At the r²SCAN level, PtCu9Au2 (No. 123) shows a ΔE_f of -0.09 eV per atom.
At the r2SCAN+rVV10 level, Ra2Cu2NpSe5 (No. 12) shows a ΔE_f of -1.53 eV per atom.
According to r²SCAN, Li2TiIr2ZnGa2 (No. 115) has a ΔE_f of -0.61 eV per atom.
According to r2SCAN+rVV10, CuGa5Te8 (No. 111) has a ΔE_f of -0.36 eV per atom.
According to r²SCAN, PdAu (No. 51) has a ΔE_f of -0.08 eV per atom.
According to r2SCAN+rVV10, C10H12CoN2O6S (No. 15) has a ΔE_f of -0.48 eV per atom.
At the r2SCAN+rVV10 level, Li6CdI8 (No. 225) shows a ΔE_f of -1.23 eV per atom.
According to r2SCAN+rVV10, C13H16N4OS (P-1) has a ΔE_f of -0.08 eV per atom.
At the r2SCAN+U level, BaCr2(SeO3)4 (No. 2) shows a ΔE_f of -1.65 eV per atom.
At the r2SCAN+U level, Sr3YbMn2O8 (No. 38) shows a ΔE_f of -2.81 eV per atom.
According to r²SCAN, La4CS3 (No. 13) has a ΔE_f of -1.91 eV per atom.
At the r²SCAN level, MgZr2Rh (No. 99) shows a ΔE_f of -0.42 eV per atom.
According to r²SCAN, Ti3Ir2Zn (P-3m1) has a ΔE_f of -0.70 eV per atom.
According to r²SCAN, Mg10TiSnO8(BO3)4 (C2/m) has a ΔE_f of -2.88 eV per atom.
At the r²SCAN level, Ca3Al4Sn2 (P-62m) shows a ΔE_f of -0.44 eV per atom.
At the r2SCAN+rVV10 level, CsAgYCl5 (No. 15) shows a ΔE_f of -2.11 eV per atom.
At the r²SCAN level, ordered SrAu2In0.5Al1.5 (No. 115) shows a ΔE_f of -0.67 eV per atom.
At the r²SCAN level, NiRh4Ir7 (No. 2) shows a ΔE_f of 0.02 eV per atom.
At the r2SCAN+rVV10 level, C22H13ClN2 (No. 2) shows a ΔE_f of 0.09 eV per atom.
At the r²SCAN level, Ba3Sr2Mg (No. 65) shows a ΔE_f of 0.00 eV per atom.
At the r2SCAN+rVV10 level, Ag2CdI2Br2 (No. 31) shows a ΔE_f of -0.53 eV per atom.
According to r²SCAN, Sr2YAgS4 (P2/m) has a ΔE_f of -1.95 eV per atom.
At the r²SCAN level, Ti4AuZn (No. 123) shows a ΔE_f of -0.28 eV per atom.
According to r²SCAN, MgInGa (No. 216) has a ΔE_f of -0.14 eV per atom.
According to r²SCAN, Ca3SeF3 (No. 148) has a ΔE_f of -3.30 eV per atom.
According to r²SCAN, YRh4Al3 (No. 166) has a ΔE_f of -1.02 eV per atom.
According to r²SCAN, D019 TiCo3 (P63/mmc) has a ΔE_f of -0.11 eV per atom.
At the r2SCAN+rVV10 level, gallium monotelluride (No. 12) shows a ΔE_f of -0.33 eV per atom.
At the r²SCAN level, BaMgIn2Ge (Imm2) shows a ΔE_f of -0.47 eV per atom.
At the r²SCAN level, Rh6In3Sn2B2 (No. 189) shows a ΔE_f of -0.48 eV per atom.
According to r2SCAN+rVV10, LaI4 (No. 2) has a ΔE_f of -1.39 eV per atom.
At the r²SCAN level, germanium(IV) oxide (No. 119) shows a ΔE_f of -1.73 eV per atom. As measured, GeO2 (phase not stated) has a formation enthalpy of -551 kJ/mol, or -1.9 eV/atom (298 K).